Within HSE06, trigonal TlCdInCl6 (space group P312) (same cell size and shape as TlHgInCl6) is found to have a lowest zone-center optical phonon frequency (negative if imaginary) of 31.09 1/cm.
hexagonal Sc4C2SbP (space group P-6m2) was studied in HSE06, where its lowest zone-center optical phonon frequency (negative if imaginary) equals 72.62 1/cm.
Ti4Fe (space group I4/m) was studied in PET-OMat-S (machine-learned potential), where its lowest zone-center optical phonon frequency (negative if imaginary) equals 65.00 1/cm.
orthorhombic BaV2O6 (barium metavanadate) (space group Pbam) (same cell size and shape as BaNb2O6) was studied in PET-OMat-S+D3(BJ) (machine-learned potential), where its lowest zone-center optical phonon frequency (negative if imaginary) equals -433.6 1/cm.
Within r²SCAN, tetragonal Cu8Ga (space group I4/mmm) is found to have a lowest zone-center optical phonon frequency (negative if imaginary) of 140.0 1/cm.
Within GGA-PBEsol, trigonal BaSrSeSO8 (space group P3m1) (+0.5% (10-10) biaxial strain) is found to have a lowest zone-center optical phonon frequency (negative if imaginary) of -54.94 1/cm, an ε_∞ (isotropic average) of 2.591 and a long-wavelength index of refraction (isotropic average) of 1.610.
Within LDA, tetragonal K2HgSnTe4 (space group I-42m) (same cell size and shape as Rb2HgSnTe4) is found to have a lowest zone-center optical phonon frequency (negative if imaginary) of 26.74 1/cm.
trigonal Cs3AgMoWO8 (space group P3m1) (same cell size and shape as Cs3NaMoWO8) was studied in GGA-PBEsol, where its lowest zone-center optical phonon frequency (negative if imaginary) equals 28.16 1/cm.